DFT results

With r²SCAN, we obtain for a neutral O vacancy in KSr3Ir6O19 (R3) (O-rich) an E_form of 0.50 eV.
With r²SCAN, we obtain for a neutral Vac_Nd center in CaNd2Os3Si9 (Fmm2, orthorhombic) (Nd-rich chemical potentials) an E_form of 5.20 eV.